Computed values

HSE gives Si on Y's site in cubic Y2O3 (space group Ia-3) (charge 0, spin 1/2, on the Y site with 6 O at a mean 2.28 Å, about C1 symmetry, nucleus: O with 4 Y at 2.21 to 2.30 Å, 4.17 Å from the atom with the most spin) (remark: this charge is never the stable one; the sign means little, as η is near 1) a ¹⁷O quadrupole coupling constant of 0.80 MHz and a η_Q of 0.92.
GGA-PBEsol gives C GB diffusion, Σ5 (001) twist boundary in fcc Cu (remark: the same calculation in r2SCAN missed its lab check) an activation energy for diffusion along [310] (including any defect formation energy) of 0.75 eV.
HSE06-D3(BJ)//r2SCAN+rVV10 with a ωB97M-V cluster correction predicts that the etch step (*Ge)2(*GeH)Ge(OH) + HF(g) + HF(g) → (*Ge)(*GeH)GeF(OH) + *GeH + HF(g) (HF breaking the Ge-Ge back bond, with a second HF as the proton's relay) on Ge(100)-(2×1) fully covered by OH–Ge–Ge–H dimers, all oriented the same way within the row (Ge site (starting bonds O 1.80, Ge 2.44, Ge 2.45, Ge 2.52 Å) whose 2.44 Å bond is broken, cell area 1.28 nm²) (remark: not checked against measurements) has a simultaneous adsorption energy of both reactant molecules (below zero when bound) of -1.54 eV, an energy of the separated products relative to the separated reactants of -0.04 eV, a reaction energy ΔE_r (free reactants to adsorbed products, desorption excluded) of -0.59 eV and an energy required to desorb the volatile reaction product of 0.55 eV.
LAK on r2SCAN geometries predicts that an In atom (bonded to 5 O; 3.45 Å from the defect) at interstitial H (charge +1; as a hydroxyl; nearest metals Zn at 2.4 Å, In at 2.7 Å, In at 2.8 Å, In at 3.0 Å and In at 3.5 Å) in a-In-Zn-O (cation ratio In:Zn = 5:1) (remark: such values missed their lab check, which had only other elements; a learned potential made the glass) has a C_Q(¹¹⁵In) of 203 MHz.